Simulation summary

Crystal	Functional	Magnetic anisotropy field μ₀H_K calculated self-consistently with r²SCAN [T]	κ (magnetic hardness, r2SCAN, self-consistent)	Self-consistent r2SCAN energy-product limit [kJ/m³]	Magnetic polarization (J = μ_0M) from r2SCAN [T]
cohenite (Fe3C)	r²SCAN	0.4	0.29	500	2.11